Q: What does r2SCAN on PBEsol geometries give for N atoms randomly occupying interstitial sites in cubic CoSi (P213) (12.0 per 100 lattice sites, begun with parallel moments) (remark: not fully relaxed; this functional tends to overestimate metals' moments)?
A: The g(EF), electronic density of states per atom at the Fermi level is 0.30 states/(eV atom).

Task: estimate the optB88-vdW//rev-vdW-DF2 result for the AlCl3* → AlCl2* + Cl* step on Al-terminated RuAl(100) at a PF3 precoverage of 1.9 nm⁻² (1.07 nm² cell) (remark: the same calculation in rev-vdW-DF2 missed its lab check on clean surfaces' barriers).
Answer: ETS − EIS, with the adsorbed reactant as initial state 0.49 eV and apparent activation energy relative to the gas-phase reactant -2.07 eV

Task: estimate the r2SCAN-D4/SMD//B3LYP-D4 result for the aqueous cleavage of the Ge-O bond of Ge(GeH3)3-OGeH3 (a cluster model of germanium's native oxide) by acid hydrolysis with H3O⁺ (3 further explicit waters, etchant at 1 mol/L, associative path) (remark: this method missed its lab check; the change with temperature is unreliable; rough, as its top isn't a saddle).
Answer: log10(k_Eyring/s⁻¹) per bond at 80 °C with 1 mol/L etchant 5.0 and log10(k_Eyring/s⁻¹) per bond at 160 °C with 1 mol/L etchant 4.8

Q: What does r2SCAN+rVV10 give for Sb3 supported on trimethylsilylated α-cristobalite SiO2(101) with OSiMe3 and OH surface densities of 2.4 and 2.4 nm⁻², respectively (lowest flat-lying form) (remark: the flat form isn't level)?
A: The minimum intra-cluster Sb-Sb bond length is 2.70 Å, the nearest-neighbor distance to a surface H atom is 3.18 Å, the net Bader charge of the cluster is 0.06 e, the Hirshfeld net spin population N↑ − N↓ of the cluster is 0.9 μ_B and the cluster–support adhesion energy, E_adh (gas-phase cluster fixed in the adsorbed geometry as reference, positive for binding) is 0.37 eV.

Task: estimate the r2SCAN meta-GGA result for an O atom (bonded to 1 Ga and 2 Zn; 3.96 Å from the defect) at an O vacancy holding one H (charge +1; as H on metal; the missing O was bonded to 2 Ga and 1 Zn; nearest metals Ga at 1.8 Å, Ga at 2.7 Å, Zn at 3.0 Å, Zn at 3.5 Å and Ga at 3.6 Å) in amorphous gallium-zinc oxide (1:1 Ga:Zn) (remark: not checked against measurements; a learned potential made the glass; without the cell's charged background, about 0.2 eV higher per unit of positive charge; with the core hole its sign may differ).
Answer: O 1s binding energy shift without final-state effects, relative to the O average in the defect-free film -0.46 eV and initial-state ΔBE(O 1s) vs. the same atom without the defect -0.11 eV

Task: estimate the r2SCAN-D4//ωB97X-D3(BJ) result for the gas-phase protolysis Ru(CH2CHCH2)2(cod) + HI → Ru(CH2CHCH2)(cod)I + CH3CHCH2 (cod: 1,5-cyclooctadiene) (remark: the same calculation in ωB97M-V missed its lab check on transition metals' reaction enthalpies).
Answer: enthalpy change of the reaction at 298 K -33.7 kJ mol⁻¹

Task: estimate the DFT (PBEsol) result for cubic NiAl (Pm-3m) (under a constant hydrostatic tension of 2 GPa, in tension along [100], other stresses relaxed, stress and strain counted from the hydrostatic state) (remark: not checked against measurements; in r2SCAN an instability sets in before the peak).
Answer: ideal tensile strength σ_ideal at the first Cauchy stress maximum 40.2 GPa and critical engineering strain εc at peak tensile stress 57.5 %

Q: What does r2SCAN+rVV10 give for a rearranged form of fluorinated wurtzite ZnO(10-10), with F, after replacing 0.7 O per nm² by 2 F each (1.34 nm² cell)?
A: The total number of ruptured back bonds in the cell is 0.